Calculated properties

InGaSSe in R3m by r2SCAN+D3(BJ) => mean electron mass 0.17 electron masses
P-gold monobromide, 2D slab, N = 4 layers by MS2 => mean electron mass 0.68 electron masses
Sr2ZrSnO6 in P4/mbm by PBEsol => mean electron mass 0.37 electron masses
Sb2O2BrI in P4mm by PBE+D3(BJ) => mean electron mass 0.36 electron masses
InGaTe2 in Pm, sheet, 2 layers by PBE+D3(BJ) => mean electron mass 0.26 electron masses
K3Ag6Nb2PS12 in I222 by PBE => mean electron mass 0.85 electron masses
Ga4Al2P3SbAs2 in Cm by LDA => mean electron mass 0.21 electron masses
MgSiO3 in R3c by PBEsol => mean electron mass 0.40 electron masses
H2NiO2 in P-3m1, 2D slab, 1 monolayer by LDA => mean electron mass 2.04 electron masses
Ga2Te2S in Cc by LDA => mean electron mass 0.16 electron masses
BaPbCaWO6 in I-4 by vdW-DF2 => mean electron mass 0.94 electron masses
Rb2Mg2Br3I3 in P-6m2 by PBEsol => mean electron mass 0.29 electron masses
CdI2-type tin(IV) selenide, 2D slab, N = 5 layers by PBE+D3(BJ) => mean electron mass 0.32 electron masses
ZrS2, sheet by GFN1-xTB (tight binding) => mean electron mass 1.35 electron masses
K2FCl in Pma2 by PBE => mean electron mass 0.53 electron masses
Cd2Mg3ZnO6 in P1 by mBJ => mean electron mass 0.40 electron masses
Cd2HgZn2Se3S2 in Cm by PBE => mean electron mass 0.06 electron masses
Na6SO5 in P3 by PBEsol => mean electron mass 0.60 electron masses
BiSbTe3 in R3m, 2D slab, N = 2 layers by PBE+D3(BJ) => mean electron mass 0.09 electron masses
InGaAlN3 in Cm by LAK => mean electron mass 0.20 electron masses
Ga2TeSe in R3m, 2D slab, 1 monolayer by PBE => mean electron mass 0.16 electron masses
ZnCd7S4Se3Te in Pm by PBEsol => mean electron mass 0.08 electron masses
MoSeTe in R3m by LDA => mean electron mass 0.49 electron masses
4H-gallium(II) selenide by r2SCAN+D3(BJ) => mean electron mass 0.14 electron masses [experiment: GaSe (phase not stated): electron mass 0.5 m_e (in the basal plane)]